Simulation summary

r2SCAN meta-GGA predicts that an O atom (bonded to 2 Ga and 2 Zn; 3.04 Å from the defect) at an O vacancy holding one H (charge -1; as H on metal; the missing O was bonded to 1 In, 1 Ga and 2 Zn; nearest metals Ga at 1.5 Å, Zn at 1.9 Å, Zn at 2.6 Å, In at 2.7 Å and Ga at 3.6 Å) in amorphous InGaZnO_x (In/Ga/Zn molar ratio 1/3/2) (remark: not checked against measurements; a learned potential made the glass; it may ionize in a larger cell; metals trap two of the electrons, and in HSE06 such forms are almost never as stable as charge +1; without the cell's charged background, about 0.2 eV higher per unit of positive charge; with the core hole its sign may differ) has a ΔEB(O 1s, initial state) with respect to the pristine-film O average of 0.60 eV and a change in the atom's initial-state O 1s binding energy on introducing the defect of -0.15 eV.

scalar-relativistic r2SCAN gives a pair of neutral P and K atoms in vacuum (in the lowest electronic state located) an energy of the HOMO with the atoms 1 Å apart of -3.64 eV, an energy of the HOMO with the atoms 1.1 Å apart of -3.79 eV, an energy of the HOMO with the atoms 1.2 Å apart of -3.95 eV, an energy of the HOMO with the atoms 1.3 Å apart of -4.06 eV, an energy of the HOMO with the atoms 1.4 Å apart of -4.12 eV and an energy of the HOMO with the atoms 1.5 Å apart of -4.13 eV.

LAK on r2SCAN geometries gives F-43m GaAs with [Sn_Ga] = 1.4×10²¹ cm⁻³ (6.25% of Ga sites) (periodic dopants in the neutral charge state, lattice vectors of the r2SCAN-relaxed undoped host, spin-orbit effects omitted) (remark: the same calculation in HSE06 missed its lab check) an optical bandgap increase with EF raised rigidly in the undoped host bands to give the same electron count of 0.758 eV, an optical mass for the same number of electrons added to the frozen bands of the undoped host of 0.249 m0 and a bare plasma energy for the same number of electrons in the rigid bands of the undoped host of 2.76 eV.

binary-encounter-Bethe (BEB) theory on Hartree-Fock orbitals with an ωB97M-V threshold predicts that gaseous SiCl(NH3) (name: amminechlorosilicon) (remark: not checked against measurements) has an electron collisional ionisation rate coefficient in a Maxwellian plasma with kT_e = 2 eV of 1.6e-15 m³/s, an electron collisional ionisation rate coefficient in a Maxwellian plasma with kT_e = 3 eV of 7.1e-15 m³/s, an electron collisional ionisation rate coefficient in a Maxwellian plasma with kT_e = 5 eV of 2.8e-14 m³/s and an electron collisional ionisation rate coefficient in a Maxwellian plasma with kT_e = 10 eV of 1e-13 m³/s.